Computed values

compound, space group, case, theory, remark, result, experiment
Ca2MnSbO6, "C2/m, No. 12", -, r2SCAN+rVV10, not the ground state, computed largest energy gap near the Fermi level 0.651 eV; computed E_gap (HOMO-LUMO) 0.651 eV, -
Pb7S5Se2, "R-3m, No. 166", -, GW (G0W0 from PBE), -, computed largest energy gap near the Fermi level 0.622 eV; computed E_gap (HOMO-LUMO) 0.622 eV, -
ordered BaSe0.25Te0.75, "Pmmm, No. 47", "neutral vacancy on the barium sublattice (site 3 of 3), 32-atom supercell", HSE12, -, computed largest energy gap near the Fermi level 2.218 eV; largest on-site spin moment 0.367 μB, -
Rb3K2CuSb2, R-3m, "Ca substituting for Rb (next to 3 Cu, 4 K, 4 Rb and 3 Sb), 1 in 12", r2SCAN, "doubtful: the moment doesn't fit the electron count, so bands are partly filled on this k-mesh", computed largest energy gap near the Fermi level 0.811 eV; computed E_gap (HOMO-LUMO) 0.016 eV, -
Ca2Ta2O7, "C2/m, No. 12", -, GW (G0W0 from PBEsol), -, computed largest energy gap near the Fermi level 6.292 eV; computed E_gap (HOMO-LUMO) 6.292 eV, -
chalcopyrite CuAlSe2, -, "nickel substituting for copper, doped with 10% nickel", HSE06, -, computed largest energy gap near the Fermi level 2.198 eV; computed E_gap (HOMO-LUMO) 2.198 eV; net spin magnetization integrated over the cell 1 μB; largest on-site spin moment 0.947 μB, undoped CuAlSe2 (I-42d): band gap 2.6 eV
ordered Ge0.7Si0.3, "Cm, No. 8", -, B3LYP, -, computed largest energy gap near the Fermi level 1.471 eV; computed E_gap (HOMO-LUMO) 1.471 eV, -
MgH6Cu3O6Cl2, "P-3m1, No. 164", "neutral vacancy on the copper sublattice, 36-atom supercell", PBEsol, -, computed largest energy gap near the Fermi level 2.390 eV; computed E_gap (HOMO-LUMO) 0.000 eV, -